First-principles data

At the binary-encounter-Bethe (BEB) theory on Hartree-Fock orbitals with an ωB97M-V threshold level, gaseous ZrClBr (name: bromochlorozirconium) (remark: not checked against measurements; its ionization threshold is unsure; Hartree-Fock's electronic state may differ from DFT's) shows a maximum total ionisation cross section by electron impact of 12.0 Å² and an energy of the electron-impact ionisation cross-section maximum of 62 eV.
At the binary-encounter-Bethe (BEB) theory on Hartree-Fock orbitals with an ωB97M-V threshold level, gaseous GaCl2(NMe2) (name: dichloro(dimethylamido)gallium) (remark: not checked against measurements) shows a maximum total ionisation cross section by electron impact of 16.0 Å² and an energy of the electron-impact ionisation cross-section maximum of 76 eV.
According to binary-encounter-Bethe (BEB) theory on Hartree-Fock orbitals with an ωB97M-V threshold, gaseous AsO2H (name: hydridodioxoarsenic) (remark: not checked against measurements) has a maximum total ionisation cross section by electron impact of 5.94 Å² and an energy of the electron-impact ionisation cross-section maximum of 89 eV.
At the binary-encounter-Bethe (BEB) theory on Hartree-Fock orbitals with an ωB97M-V threshold level, gaseous La(vinyl)Cl2 (name: dichloro(vinyl)lanthanum) (remark: not checked against measurements; Hartree-Fock's electronic state may differ from DFT's) shows a maximum total ionisation cross section by electron impact of 16.2 Å² and an energy of the electron-impact ionisation cross-section maximum of 69 eV.
According to binary-encounter-Bethe (BEB) theory on Hartree-Fock orbitals with an ωB97M-V threshold, gaseous SiH2(NMe2) (name: (dimethylamido)dihydridosilicon) (remark: not checked against measurements) has a maximum total ionisation cross section by electron impact of 11.8 Å² and an energy of the electron-impact ionisation cross-section maximum of 70 eV.
At the binary-encounter-Bethe (BEB) theory on Hartree-Fock orbitals with an ωB97M-V threshold level, gaseous Ga(MeCp) (name: (methylcyclopentadienyl)gallium) (remark: not checked against measurements) shows a maximum total ionisation cross section by electron impact of 16.8 Å² and an energy of the electron-impact ionisation cross-section maximum of 70 eV.
At the binary-encounter-Bethe (BEB) theory on Hartree-Fock orbitals with an ωB97M-V threshold level, gaseous RhS2 (name: rhodium disulfide) (remark: not checked against measurements; its ionization threshold is unsure; Hartree-Fock's electronic state may differ from DFT's; a ground state's spin is unsure; a species has a lower, rearranged form) shows a maximum total ionisation cross section by electron impact of 11.7 Å² and an energy of the electron-impact ionisation cross-section maximum of 69 eV.
At the binary-encounter-Bethe (BEB) theory on Hartree-Fock orbitals with an ωB97M-V threshold level, gaseous TaF2Cl2 (name: dichlorodifluorotantalum) (remark: not checked against measurements; Hartree-Fock's electronic state may differ from DFT's) shows a maximum total ionisation cross section by electron impact of 11.2 Å² and an energy of the electron-impact ionisation cross-section maximum of 85 eV.